Computed values

| Compound | Space group | Functional | Result |
|---|---|---|---|
| In18RuMoReO36 | P3 | HSEsol | ρ 7.40 g/cc; ΔE vs. competing phases 28 meV per atom |
| KInSe | P63mc | r2SCAN+rVV10 | ρ 3.96 g/cc; ΔE vs. competing phases 121 meV per atom; E_coh 2.94 eV per atom |
| Li5MnN2 | Pmmm | r2SCAN | ρ 2.19 g/cc; ΔE vs. competing phases 64 meV per atom; E_coh 3.03 eV per atom; DOS at EF 0.09 per eV per atom |
| Er3Cu3Sb4 | I-43d | r2SCAN | ρ 9.17 g/cc; ΔE vs. competing phases -2 meV per atom |
| CuMgSi3N5 | Cc | r2SCAN+rVV10 | ρ 3.96 g/cc; ΔE vs. competing phases 147 meV per atom; E_coh 5.49 eV per atom |
| La5O5(O2)3 | Cm | r2SCAN | ρ 5.70 g/cc; ΔE vs. competing phases 63 meV per atom; E_coh 6.07 eV per atom |
| KAlTeSe | C2/c | r2SCAN+rVV10 | ρ 3.59 g/cc; ΔE vs. competing phases 2 meV per atom; E_coh 3.61 eV per atom |
| Ac2GaAlO6 | P4/mmm | r2SCAN | ρ 9.04 g/cc; ΔE vs. competing phases 0 meV per atom |
| Li2Te2O5 | Pbcn | r2SCAN | ρ 4.55 g/cc; ΔE vs. competing phases 5 meV per atom; E_coh 3.97 eV per atom |
| Mg14GeTe16 | Cmm2 | r2SCAN+rVV10 | ρ 3.91 g/cc; ΔE vs. competing phases 38 meV per atom; E_coh 3.13 eV per atom |
| Li5Ga2C12 | P-3m1 | r2SCAN+rVV10 | ρ 2.74 g/cc; ΔE vs. competing phases 20 meV per atom; E_coh 5.71 eV per atom; DOS at EF 0.17 per eV per atom |
| Bi16TiSi11O47(O2) | P1 | HSE06 | ρ 6.53 g/cc |
| Cs2Au | R3m | r2SCAN+rVV10 | ρ 4.03 g/cc; ΔE vs. competing phases 80 meV per atom; E_coh 1.93 eV per atom; DOS at EF 0.67 per eV per atom |
| Ni5Pt3 | Cmmm | r2SCAN | ρ 14.54 g/cc; ΔE vs. competing phases 13 meV per atom; E_coh 5.14 eV per atom; DOS at EF 1.24 per eV per atom |
| As2Se2S | C2/m | r2SCAN+rVV10 | ρ 4.76 g/cc; ΔE vs. competing phases 36 meV per atom; E_coh 3.04 eV per atom |
| (H3O)NH4Ge2I6 | R3 | r2SCAN+rVV10 | ρ 3.88 g/cc; ΔE vs. competing phases 33 meV per atom; E_coh 2.86 eV per atom |